Calculated properties

NaVCl3 (space group No. 58) was studied in DFT-PBE, where its magnetic moment equals 0.00 μB per atom.
RbRu2As2 (space group No. 139) was studied in DFT (r2SCAN), where its magnetic moment equals 0.00 μB per atom.
Within DFT (r2SCAN), NaCaLuF6 (space group No. 143) is found to have a magnetic moment of 0.00 μB per atom.
Within DFT (r2SCAN), Hf8Fe11Co4Zn (space group No. 12) is found to have a magnetic moment of 1.04 μB per atom.
Within r2SCAN+rVV10, NaTl4O2I (space group No. 2) is found to have a magnetic moment of 0.00 μB per atom.
Within r2SCAN+D4, Ir4TeS5 (space group P21212) is found to have a magnetic moment of 0.00 μB per atom.
Within r2SCAN+U, maricite-type AgMnVO4 is found to have a magnetic moment of 0.00 μB per atom.
orthorhombic ZnGeN2 (space group Pna21) was studied in r2SCANh, where its magnetic moment equals 0.00 μB per atom.